Computed values

ZnO (zinc monoxide), complex of copper at the zinc position and magnesium at the zinc position, charge 0, spin 1/2, about C1 symmetry, nucleus: Zn with 4 O at 1.96 to 1.99 Å, 3.17 Å from the atom with the most spin by DD-PBE0 on HSE06 geometries (remark: the isotropic part lacks core polarization) → isotropic ⁶⁷Zn hyperfine coupling a -2.01 MHz, axial ⁶⁷Zn hyperfine coupling b (A∥ = a + 2b) -0.21 MHz